First-principles data

## film of C49 zirconium disilicide (021) on rhombohedral bismuth triiodide (01-12)
r²SCAN+rVV10 results
remark: this method failed a lab check: work of separation
ideal work of separation: 0.535 J m⁻²

## film of β-Mg2V2O7(010) on orthorhombic GeAsSe(001)
r²SCAN+rVV10 results
ideal work of separation: 0.218 J m⁻²
d_min (film–substrate): 3.05 Å
interface dipole (ID): 0.0455 eV